Calculated properties

1. surface reaction SiCH3* + H* → CH4* + Si* on the Ru(0001) surface: harmonic transition-state theory on RPBE//rev-vdW-DF2 (remark: only an estimate, as no saddle converged) log10 of the forward reaction rate per site in s⁻¹ at unit coverages and 200 °C -10.1, log10 of the forward reaction rate per site in s⁻¹ at unit coverages and 300 °C -6.0, log10 of the forward reaction rate per site in s⁻¹ at unit coverages and 400 °C -3.1, log₁₀(k_−1/s⁻¹), reverse step, per site with θ = 1 for each reacting adsorbate, T = 300 °C -1.2
2. amorphous mixed oxide of indium, gallium and zinc in the atomic proportions 10:1:1, In atom (bonded to 6 O; 2.68 Å from the defect) at interstitial H (charge +1; as a hydroxyl; nearest metals Zn at 2.4 Å, In at 2.6 Å, Ga at 2.6 Å, In at 2.7 Å and In at 2.8 Å): LAK on r2SCAN geometries (remark: such values missed their lab check, which had only other elements; a learned potential made the glass) indium-115 quadrupolar coupling C_Q 155 MHz